Simulation summary

According to r2SCAN, Mo2Ta3NbAl2C6 (Pm) has an average nearest-neighbor distance around Nb (CN = 3) of 2.164 angstrom and an average nearest-neighbor distance around Ta (CN = 3) of 2.194 angstrom.